DFT results

formula, space group, system, method, lowest optical phonon frequency at Γ (imaginary shown as negative) [cm-1]
monoclinic MnSnS4, P2/m, +3% [010]/[001] shear strain, r2SCAN+rVV10, 105.3